Calculated properties

- rutile GeO2, -0.8% axial strain in the [100] direction: WC conduction-band effective mass 0.20 m₀
- rhombohedral Al1 Li1 O6 Sn2 (R3): r²SCAN conduction-band effective mass 0.33 m₀
- TiWO5 (Pmc21), -1% biaxial strain in the (001) plane: PBE (remark: doubtful) conduction-band effective mass 1.54 m₀
- pyrite-type MgTe2 (Pa-3), +3% biaxial strain in the (111) plane: r²SCAN (remark: doubtful) conduction-band effective mass 0.61 m₀
- rhombohedral ordered Mg0.25Zn0.75O (R3m): PBE conduction-band effective mass 0.19 m₀
- monoclinic Hf1 Pt1 S4 (P2/m), ε_biax = -0.8% in the (001) plane: PBE+D3(BJ) (remark: doubtful: the k-points may have missed a band edge, or a crossing of bands) conduction-band effective mass 0.41 m₀
- monoclinic Al3 B3 N8 Sc2 (Pm): PBEsol conduction-band effective mass 1.16 m₀
- CaGe6N8 (Imm2): PBEsol (remark: doubtful) conduction-band effective mass 0.75 m₀